Calculations on the ZrTiNbN₃(010) surface (Imm2) (thickness t = 8.8 Å) with r2SCAN yield a DOS near EF (about ±0.2 eV) of 0.420 states/eV per atom.

With PBE, we obtain for the ordered Hf₀.₅Ti₀.₅GeSi(110) surface (F222) (thickness t = 8.6 Å) a DOS near EF (about ±0.2 eV) of 0.620 states/eV per atom.

Calculations on GdYGe2 (Amm2) with r2SCAN yield a DOS near EF (about ±0.2 eV) of 0.498 states/eV per atom, an average vF of 4.473 10⁵ m/s, a spin polarisation of the electronic states near the Fermi level of -7.70 % and a maximum spin magnetic moment on a single atom of 7.132 μB.

With PBEsol, we obtain for the RhPb₂(101) surface (I4/mcm) (thickness t = 4.4 Å) a DOS near EF (about ±0.2 eV) of 0.809 states/eV per atom.

Calculations on L12 PtNi₃ with r2SCAN yield a DOS near EF (about ±0.2 eV) of 1.247 states/eV per atom, a spin polarisation of the electronic states near the Fermi level of -75.48 % and a maximum spin magnetic moment on a single atom of 0.930 μB.

Calculations on the (001) surface of InBi (P4/nmm) (14.6 Å film) with PW91 (remark: doubtful) yield a DOS near EF (about ±0.2 eV) of 0.330 states/eV per atom.

Calculations on Ni (Fm3̄m) with LDA yield a DOS near EF (about ±0.2 eV) of 1.666 states/eV per atom, an average vF of 2.861 10⁵ m/s, a spin polarisation of the electronic states near the Fermi level of -79.38 % and a maximum spin magnetic moment on a single atom of 0.661 μB. Experimentally, it has an ordered moment of 0.6 μB (fcc, for Ni, 0 K, neutron diffraction).

With PBE, we obtain for the (001) surface of MoFe2B4 (Immm) (6.3 Å film) a DOS near EF (about ±0.2 eV) of 0.525 states/eV per atom, a spin polarisation of the electronic states near the Fermi level of -30.28 % and a maximum spin magnetic moment on a single atom of 1.673 μB.

Calculations on the (11-20) surface of LiPt (P-6m2) (8.3 Å film) with LDA (remark: doubtful) yield a DOS near EF (about ±0.2 eV) of 0.516 states/eV per atom.

Calculations on a (100) film of TaAl3 (about 8 Å thick) with PBE yield a DOS near EF (about ±0.2 eV) of 0.522 states/eV per atom.

With PBE, we obtain for the ScVGe₄(110) surface (F222) (thickness t = 4.4 Å) a DOS near EF (about ±0.2 eV) of 0.643 states/eV per atom.

With LDA, we obtain for the (110) surface of MgCd (Pmma) (6.9 Å film) a DOS near EF (about ±0.2 eV) of 0.413 states/eV per atom.

Calculations on CoNiGeSi (P2₁/m) with PBEsol yield a DOS near EF (about ±0.2 eV) of 0.400 states/eV per atom.

Calculations on MnCoPdNi (Pmm2) with WC yield a DOS near EF (about ±0.2 eV) of 0.892 states/eV per atom, an average vF of 2.593 10⁵ m/s, a spin polarisation of the electronic states near the Fermi level of -32.70 % and a maximum spin magnetic moment on a single atom of 3.236 μB.

Calculations on the CsCl-type MgPd(110) surface (Pm3̄m) (thickness t = 6.8 Å) with LDA (VWN) yield a DOS near EF (about ±0.2 eV) of 0.389 states/eV per atom.

Calculations on the AuCuSb₂(101̄0) surface (P3̄m1) (thickness t = 14.9 Å) with r2SCAN yield a DOS near EF (about ±0.2 eV) of 0.302 states/eV per atom.